First-principles data

an optimally tuned hybrid (PBE-based, with a spin-orbit correction) gives RbYZnS<sub>3</sub> (space group Cmcm, no. 63) a calculated excess of the least direct gap over the band gap, by the optimally tuned hybrid of 0.11 eV.
an optimally tuned hybrid (PBE-based, with a spin-orbit correction) predicts that YSbSe<sub>3</sub> (space group P2<sub>1</sub>/m, no. 11) has a calculated excess of the least direct gap over the band gap, by the optimally tuned hybrid of 0.45 eV.
an optimally tuned hybrid (PBE-based, with a spin-orbit correction) gives Ba<sub>2</sub>(O<sub>2</sub>)F<sub>2</sub> (space group C2/m, no. 12) a calculated excess of the least direct gap over the band gap, by the optimally tuned hybrid of 0.00 eV.
an optimally tuned hybrid (PBE-based, with a spin-orbit correction) predicts that Ag2GaAlO4 (space group P-3m1) has a calculated excess of the least direct gap over the band gap, by the optimally tuned hybrid of 1.43 eV.